Relaxed structures from a DFT study of V on B's site at the perfect screw dislocation in BN (F-43m)

They can include metastable forms and reference structures, such as a clean host or a free molecule. Learned potentials proposed many of the starting structures, and made any amorphous part.

The defect in the dipole's cell (B287N288V, charge -1, net moment 3 μB), relaxed in r2SCAN:
576
Lattice="13.5706 -12.5353 1.2763 13.1723 12.5353 -1.2763 0 0 10.2107" pbc="T T T"
N 7.883 5.999 -0.606
B 9.373 6.508 -0.482
N 9.374 8.057 -0.464
B 18.26 6.56 -0.417
N 10.875 3.888 -0.349
N 15.305 3.93 -0.255
B 12.35 4.421 -0.304
B 16.775 4.469 -0.302
N 12.345 5.983 -0.332
N 16.777 6.031 -0.342
B 13.82 6.52 -0.306
N 13.816 8.082 -0.286
B 10.855 8.579 -0.348
B 15.286 8.621 -0.279
N 10.855 10.129 -0.268
N 18.193 1.873 -0.168
B 15.31 2.364 -0.167
N 15.272 10.187 -0.207
B 12.311 10.675 -0.185
N 13.86 1.821 -0.141
N 12.467 -0.291 0.039
B 9.505 0.196 0.014
B 25.097 0.224 -0.011
B 2.748 0.284 0.011
B 13.905 0.252 -0.004
B 18.253 0.311 -0.009
N 16.837 -0.247 0.052
B 16.907 -1.816 0.206
N 8.152 -0.383 0.249
B 7.05 0.391 0.24
N 2.718 1.851 0.155
B 4.164 2.4 0.242
N 11.043 -2.399 0.255
N 4.163 3.955 0.334
B 22.038 2.324 0.44
N 9.572 -4.479 0.455
B 19.943 -3.895 0.512
N 19.934 -2.337 0.466
B 8.083 -1.857 0.483
N 7.132 1.868 0.502
N 22.007 3.897 0.509
B 5.638 4.48 0.454
B 7.13 6.54 0.602
B 6.574 -3.895 0.769
N 6.572 -2.331 0.815
B 21.45 -1.847 0.779
N 20.465 1.875 0.848
B 8.648 2.335 0.792
N 8.639 3.897 0.764
B 19.001 4.486 0.848
N 10.12 5.974 0.843
N 19.002 6.041 0.818
N 5.085 -4.413 0.872
B 10.127 4.415 0.866
B 11.602 6.5 0.919
N 11.601 8.055 0.941
N 21.515 -0.376 1.011
N 13.096 3.905 1.008
N 17.512 3.957 0.97
B 14.565 4.444 1.008
N 14.562 6.008 0.974
B 16.037 6.545 0.952
N 16.033 8.109 0.968
B 13.071 8.595 0.997
B 3.557 -1.807 1.077
B 20.405 0.399 1.06
N 11.655 1.798 1.087
N 16.048 1.848 1.145
B 13.111 2.339 1.092
B 17.492 2.394 1.075
N 13.064 10.156 1.069
B 14.519 10.702 1.108
N 25.862 -0.296 1.223
N 3.506 -0.234 1.242
B 22.879 0.197 1.243
N 10.287 -0.318 1.348
N 14.656 -0.267 1.317
N 19.055 -0.213 1.33
B 11.712 0.224 1.274
B 0.558 0.252 1.273
B 4.928 0.325 1.324
B 16.093 0.279 1.279
B 14.699 -1.834 1.442
N 11.884 -10.74 1.453
B 13.328 -10.199 1.454
N 13.306 -8.631 1.541
B 14.77 -8.092 1.55
N 13.245 -2.376 1.475
B 10.296 -1.879 1.529
N 4.914 1.882 1.516
N 14.764 -6.528 1.582
B 11.796 -6.038 1.627
B 16.235 -5.991 1.609
N 11.793 -4.475 1.604
N 16.227 -4.429 1.59
B 13.26 -3.94 1.551
B 17.703 -3.896 1.633
N 17.681 -2.33 1.558
B 19.153 -1.792 1.591
N 22.8 1.781 1.584
B 10.322 -8.128 1.674
N 10.318 -6.562 1.704
N 8.835 -2.416 1.704
B 6.369 2.414 1.702
N 19.212 -6.506 1.756
B 8.826 -3.949 1.776
N 6.39 3.949 1.779
N 20.701 -4.442 1.871
B 21.258 4.436 1.872
N 7.884 5.997 1.947
B 7.327 -5.993 1.955
N 7.326 -4.434 1.964
B 22.2 -3.945 2.046
B 7.884 4.444 1.951
N 22.21 -2.417 2.11
N 19.752 3.953 2.08
B 9.375 6.504 2.071
B 18.263 6.558 2.134
N 9.378 8.049 2.09
B 4.337 -3.895 2.204
B 5.79 -1.793 2.246
N 9.426 1.781 2.23
B 19.739 2.411 2.164
N 10.875 3.889 2.204
B 12.349 4.422 2.249
B 16.782 4.471 2.248
N 12.345 5.984 2.221
N 16.779 6.032 2.212
B 13.819 6.521 2.247
B 10.858 8.574 2.201
N 4.321 -2.324 2.278
B 23.678 -1.883 2.281
N 18.266 1.877 2.348
B 10.891 2.319 2.286
N 15.309 3.931 2.299
N 13.815 8.083 2.267
B 15.285 8.621 2.274
N 10.863 10.121 2.275
N 15.271 10.187 2.346
N 13.863 1.822 2.415
B 15.316 2.365 2.388
B 12.318 10.672 2.362
N 1.317 -0.266 2.51
N 23.676 -0.327 2.453
N 5.701 -0.203 2.526
B 25.107 0.218 2.531
B 18.291 0.322 2.531
N 12.468 -0.291 2.593
N 16.861 -0.238 2.6
B 9.505 0.195 2.567
B 2.753 0.284 2.562
B 13.908 0.253 2.551
N 14.093 -10.714 2.687
B 15.54 -10.169 2.728
B 12.497 -1.858 2.728
N 2.726 1.852 2.704
B 11.106 -10.223 2.796
N 15.524 -8.604 2.815
B 12.555 -8.118 2.849
N 14.009 -4.452 2.837
B 15.478 -3.914 2.833
N 11.044 -2.4 2.809
N 15.458 -2.349 2.76
B 16.919 -1.808 2.759
N 8.152 -0.383 2.802
B 7.05 0.391 2.793
B 4.168 2.4 2.793
N 11.084 -8.65 2.89
B 16.988 -8.063 2.874
N 12.546 -6.552 2.881
N 16.984 -6.505 2.907
B 14.017 -6.016 2.858
B 11.048 -3.958 2.892
N 4.166 3.956 2.886
B 9.573 -6.037 3.028
B 18.463 -5.977 2.984
N 9.573 -4.484 3.007
N 18.458 -4.418 2.966
N 19.943 -2.335 3.018
B 8.083 -1.857 3.036
B 22.044 2.327 2.981
B 5.639 4.481 3.007
B 19.947 -3.895 3.064
N 7.132 1.868 3.055
N 22.021 3.892 3.052
N 8.081 -6.537 3.16
B 7.13 6.541 3.155
B 6.575 -3.898 3.321
B 21.461 -1.856 3.333
B 8.648 2.335 3.345
N 8.639 3.897 3.317
N 5.086 -4.414 3.425
N 6.572 -2.332 3.368
N 20.508 1.869 3.37
B 10.126 4.415 3.42
B 19.015 4.475 3.398
N 10.12 5.974 3.397
N 19.011 6.03 3.366
N 17.529 3.953 3.517
N 14.561 6.009 3.527
B 11.601 6.502 3.473
B 16.037 6.545 3.504
N 11.6 8.057 3.496
N 16.032 8.109 3.521
B 3.556 -1.807 3.63
N 21.535 -0.386 3.557
B 20.432 0.392 3.616
N 11.654 1.799 3.639
B 13.11 2.339 3.644
B 17.536 2.396 3.613
N 13.095 3.907 3.56
B 14.566 4.445 3.559
B 13.07 8.597 3.551
N 13.062 10.158 3.623
N 16.075 1.85 3.688
B 14.516 10.703 3.663
N 25.876 -0.3 3.763
N 3.506 -0.234 3.796
B 11.712 0.224 3.826
B 22.904 0.18 3.767
B 0.569 0.251 3.819
B 16.111 0.284 3.828
N 10.287 -0.319 3.9
N 14.666 -0.263 3.868
N 19.075 -0.207 3.881
B 4.927 0.325 3.877
N 11.889 -10.743 3.986
B 13.342 -10.199 3.997
N 13.248 -2.374 4.027
B 14.705 -1.831 3.994
N 13.314 -8.631 4.09
B 14.776 -8.091 4.102
N 14.767 -6.526 4.134
N 16.23 -4.426 4.142
B 13.263 -3.938 4.103
N 17.688 -2.325 4.11
B 10.296 -1.88 4.082
B 19.164 -1.79 4.145
N 22.846 1.767 4.055
N 4.913 1.882 4.07
B 10.336 -8.129 4.227
B 11.8 -6.037 4.181
B 16.238 -5.989 4.161
N 11.795 -4.475 4.156
B 17.707 -3.893 4.185
N 10.324 -6.564 4.255
N 19.213 -6.505 4.308
B 8.828 -3.952 4.328
N 8.835 -2.418 4.256
B 6.368 2.414 4.256
N 6.39 3.95 4.332
N 20.702 -4.442 4.423
B 21.272 4.432 4.435
B 7.332 -6.003 4.507
N 7.329 -4.442 4.513
B 7.884 4.444 4.504
N 7.884 5.999 4.5
B 22.203 -3.949 4.599
N 19.767 3.948 4.636
B 9.375 6.506 4.626
N 9.376 8.052 4.646
N 22.218 -2.426 4.66
B 19.769 2.416 4.734
B 18.263 6.554 4.684
B 4.337 -3.896 4.755
N 4.32 -2.324 4.831
B 23.692 -1.897 4.821
B 5.789 -1.793 4.798
N 9.425 1.781 4.783
B 10.89 2.319 4.838
N 10.874 3.889 4.757
N 15.309 3.931 4.847
B 12.349 4.422 4.801
B 16.782 4.469 4.796
N 12.344 5.984 4.774
N 16.78 6.03 4.76
B 13.819 6.521 4.8
N 13.815 8.084 4.82
B 10.855 8.58 4.76
B 15.285 8.622 4.827
N 10.857 10.127 4.837
N 18.29 1.878 4.901
B 15.319 2.365 4.931
N 15.269 10.188 4.9
B 12.311 10.676 4.921
N 23.711 -0.364 4.967
N 13.864 1.823 4.961
N 1.314 -0.265 5.064
N 12.469 -0.291 5.143
N 5.7 -0.202 5.079
B 9.504 0.195 5.12
B 25.133 0.212 5.067
B 2.75 0.284 5.117
B 13.909 0.254 5.099
B 18.309 0.324 5.086
N 14.113 -10.714 5.226
N 16.871 -0.234 5.152
B 11.146 -10.228 5.322
B 15.549 -10.168 5.275
N 15.461 -2.346 5.312
B 12.498 -1.858 5.28
B 16.924 -1.805 5.311
B 7.049 0.39 5.346
N 2.721 1.852 5.26
B 4.165 2.4 5.348
N 11.1 -8.654 5.434
N 15.528 -8.602 5.367
B 12.564 -8.118 5.401
B 16.989 -8.062 5.426
N 12.55 -6.551 5.433
B 14.019 -6.015 5.411
N 14.011 -4.45 5.39
B 11.049 -3.958 5.445
B 15.48 -3.912 5.386
N 11.044 -2.4 5.36
N 8.151 -0.384 5.354
N 4.164 3.956 5.44
N 16.986 -6.504 5.459
B 18.464 -5.975 5.537
N 18.459 -4.416 5.519
B 22.167 2.304 5.459
B 9.576 -6.038 5.583
N 9.574 -4.485 5.559
B 19.948 -3.892 5.616
N 19.947 -2.33 5.57
B 8.083 -1.858 5.587
N 7.131 1.868 5.608
N 22.054 3.877 5.595
B 5.638 4.481 5.56
N 8.087 -6.542 5.712
B 7.13 6.542 5.707
B 6.574 -3.897 5.871
N 6.572 -2.332 5.918
B 21.472 -1.853 5.879
N 20.551 1.855 5.94
B 8.647 2.335 5.898
N 8.639 3.898 5.87
N 19.006 6.031 5.916
N 5.086 -4.417 5.975
B 10.126 4.416 5.973
B 19.003 4.476 5.956
N 10.12 5.975 5.951
B 11.601 6.503 6.026
N 21.566 -0.391 6.086
N 13.096 3.906 6.112
N 17.518 3.953 6.063
B 14.566 4.444 6.109
N 14.562 6.008 6.078
B 16.037 6.544 6.055
N 11.599 8.059 6.05
N 16.032 8.108 6.073
B 13.069 8.598 6.105
B 3.555 -1.807 6.183
B 20.459 0.389 6.186
N 11.655 1.799 6.191
N 16.058 1.849 6.228
B 13.111 2.339 6.194
B 17.51 2.395 6.154
N 13.06 10.159 6.179
B 14.514 10.704 6.217
N 25.866 -0.298 6.324
N 3.504 -0.234 6.349
B 22.974 0.149 6.25
N 14.661 -0.264 6.416
N 19.082 -0.205 6.445
B 11.712 0.225 6.377
B 0.557 0.253 6.38
B 4.925 0.325 6.431
B 16.102 0.282 6.374
N 23.063 1.649 6.374
N 11.957 -10.747 6.497
B 13.367 -10.201 6.533
B 14.702 -1.832 6.544
N 10.287 -0.318 6.452
N 13.321 -8.63 6.641
N 13.247 -2.374 6.578
B 10.296 -1.879 6.634
N 4.911 1.882 6.623
B 14.776 -8.089 6.655
N 14.768 -6.526 6.687
B 11.8 -6.037 6.734
B 16.238 -5.989 6.714
N 11.795 -4.475 6.709
N 16.23 -4.426 6.694
B 13.262 -3.939 6.656
B 17.707 -3.893 6.737
N 17.687 -2.325 6.663
B 19.165 -1.788 6.7
B 10.346 -8.131 6.782
N 10.327 -6.563 6.808
N 8.835 -2.417 6.808
B 6.367 2.414 6.809
N 19.212 -6.504 6.861
B 8.827 -3.95 6.879
N 6.389 3.95 6.885
N 20.701 -4.439 6.977
B 21.25 4.459 7.022
B 7.326 -5.994 7.057
N 7.326 -4.437 7.061
B 7.883 4.445 7.056
N 7.883 5.999 7.053
B 22.2 -3.942 7.155
N 22.208 -2.412 7.22
N 19.725 3.959 7.204
B 9.374 6.507 7.179
B 18.261 6.556 7.238
N 9.374 8.056 7.198
B 4.337 -3.897 7.307
B 5.789 -1.793 7.35
N 9.426 1.781 7.335
N 10.875 3.889 7.309
N 12.345 5.984 7.326
N 16.778 6.029 7.313
B 10.854 8.581 7.313
N 4.32 -2.325 7.383
B 23.677 -1.874 7.396
N 18.21 1.875 7.435
B 10.891 2.319 7.39
B 19.643 2.433 7.38
N 15.307 3.93 7.399
B 12.35 4.421 7.353
B 16.777 4.468 7.35
B 13.819 6.52 7.352
N 13.815 8.083 7.373
B 15.285 8.621 7.379
N 10.854 10.13 7.394
N 13.862 1.822 7.513
B 15.314 2.364 7.483
N 15.27 10.187 7.453
B 12.308 10.678 7.476
N 1.309 -0.265 7.621
N 23.681 -0.334 7.56
N 5.7 -0.203 7.631
B 25.098 0.22 7.646
B 18.272 0.312 7.631
N 12.468 -0.291 7.696
N 16.849 -0.242 7.7
B 9.505 0.195 7.672
B 2.746 0.284 7.671
B 13.907 0.253 7.651
N 14.097 -10.715 7.79
B 11.19 -10.25 7.836
B 15.538 -10.169 7.836
B 12.497 -1.858 7.832
N 2.717 1.851 7.815
V 21.819 2.053 7.761
N 15.523 -8.604 7.922
N 14.009 -4.452 7.942
B 15.476 -3.916 7.938
N 11.044 -2.399 7.912
N 15.455 -2.351 7.863
B 16.912 -1.813 7.861
N 8.152 -0.383 7.906
B 7.049 0.39 7.898
B 4.163 2.4 7.901
N 11.094 -8.662 7.987
B 12.553 -8.121 7.957
B 16.986 -8.063 7.98
N 12.548 -6.552 7.986
N 16.984 -6.505 8.012
B 14.016 -6.017 7.964
B 11.048 -3.957 7.997
N 4.163 3.955 7.993
B 9.573 -6.033 8.135
B 18.463 -5.976 8.089
N 9.573 -4.48 8.111
N 18.457 -4.417 8.072
N 19.936 -2.326 8.122
B 8.083 -1.858 8.14
B 5.638 4.48 8.112
B 19.946 -3.891 8.169
N 7.131 1.868 8.161
N 21.992 4.017 8.197
N 8.071 -6.518 8.254
B 7.129 6.542 8.26
B 6.574 -3.897 8.425
B 21.447 -1.821 8.42
B 8.648 2.335 8.45
N 8.639 3.897 8.422
N 5.085 -4.416 8.527
N 6.572 -2.332 8.471
B 10.127 4.415 8.525
B 18.99 4.487 8.522
N 10.12 5.975 8.502
N 19 6.039 8.474
N 17.508 3.953 8.624
N 14.562 6.007 8.631
B 11.601 6.502 8.578
B 16.037 6.544 8.609
N 11.6 8.058 8.602
N 16.033 8.108 8.625
B 3.555 -1.807 8.735
N 21.492 -0.317 8.651
N 11.655 1.798 8.744
N 20.175 1.834 8.669
B 13.111 2.339 8.747
B 17.488 2.392 8.728
N 13.096 3.905 8.665
B 14.565 4.443 8.663
B 13.07 8.597 8.657
N 13.061 10.158 8.731
B 20.316 0.391 8.795
N 16.048 1.846 8.79
B 14.515 10.703 8.769
N 25.858 -0.296 8.886
N 3.503 -0.234 8.902
B 11.712 0.224 8.93
B 22.877 0.227 8.939
B 0.552 0.252 8.935
B 16.094 0.278 8.931
N 10.287 -0.318 9.005
N 14.656 -0.267 8.97
N 19.006 -0.257 9.012
B 4.926 0.325 8.982
N 11.886 -10.751 9.095
B 13.325 -10.204 9.113
N 13.246 -2.374 9.132
B 14.699 -1.834 9.098
N 13.306 -8.634 9.2
B 14.769 -8.094 9.209
N 14.763 -6.53 9.24
N 16.224 -4.433 9.247
B 13.261 -3.939 9.208
N 17.67 -2.343 9.217
B 10.295 -1.879 9.187
N 4.911 1.882 9.175
B 10.297 -8.127 9.348
B 11.796 -6.034 9.286
B 16.233 -5.993 9.267
N 11.796 -4.471 9.261
B 17.698 -3.902 9.29
B 19.133 -1.806 9.252
N 22.834 1.761 9.341
N 10.329 -6.548 9.36
N 19.212 -6.504 9.414
B 8.826 -3.949 9.433
N 8.835 -2.416 9.361
B 6.368 2.414 9.361
N 6.389 3.949 9.438
N 20.699 -4.437 9.528
B 21.257 4.446 9.527
B 7.324 -5.992 9.618
N 7.326 -4.435 9.618
B 7.884 4.444 9.609
B 22.195 -3.935 9.701
N 22.2 -2.397 9.764
N 19.722 3.967 9.758
B 4.337 -3.896 9.86
N 4.32 -2.324 9.935
B 23.674 -1.877 9.945
B 5.789 -1.793 9.903
N 9.426 1.781 9.888
B 10.892 2.318 9.943
B 19.636 2.417 9.889
N 23.673 -0.336 10.129
N 1.31 -0.265 10.172
N 5.701 -0.203 10.183
N 14.087 -10.715 10.349
B 15.534 -10.169 10.388
N 15.451 -2.354 10.418
B 12.496 -1.858 10.386
B 11.071 -10.221 10.474
N 15.52 -8.605 10.475
B 12.545 -8.12 10.508
B 16.985 -8.064 10.532
N 12.544 -6.552 10.539
B 14.014 -6.018 10.517
N 14.007 -4.454 10.495
B 11.048 -3.957 10.55
B 15.474 -3.918 10.491
N 11.075 -8.647 10.554
N 16.983 -6.507 10.565
B 18.461 -5.978 10.642
N 18.455 -4.421 10.625
B 9.569 -6.031 10.687
N 8.069 -6.517 10.832
